Simulation summary

Crystal & Space group & Case & Method & Remark & Result \\
\hline
orthorhombic Ge5Ir3Y2 & Ibam & r2SCAN structure, axes c < a < b & r²SCAN & - & ballistic conductance per area (across the (111) plane) 0.249 ×10¹⁵ S/m² \\
hexagonal Mo3Te3Tl & P6_3/m & r2SCAN structure & GGA-PBEsol & without dispersion, so weakly bound layers or chains may lie too far apart; its Fermi surface is small, so slight doping could change this greatly & ballistic conductance per area (across the (0001) plane) 0.0957 ×10¹⁵ S/m²; ballistic conductance per area (across the (10-10) plane) 0.0109 ×10¹⁵ S/m²; ballistic conductance per area (across the (11-20) plane) 0.0111 ×10¹⁵ S/m²; ballistic conductance per area (across the (10-11) plane) 0.0840 ×10¹⁵ S/m² \\
L12 LuPt3 & Pm-3m & r2SCAN structure & r²SCAN & - & ballistic conductance per area (across the (001) plane) 0.699 ×10¹⁵ S/m²; ballistic conductance per area (across the (110) plane) 0.715 ×10¹⁵ S/m²; ballistic conductance per area (across the (111) plane) 0.747 ×10¹⁵ S/m² \\
cubic Ge4Na3Pt4 & I-43m & r2SCAN structure & r2SCAN + spin-orbit coupling & - & ballistic conductance per area (across the (001) plane) 0.273 ×10¹⁵ S/m²; ballistic conductance per area (across the (110) plane) 0.274 ×10¹⁵ S/m²; ballistic conductance per area (across the (111) plane) 0.286 ×10¹⁵ S/m² \\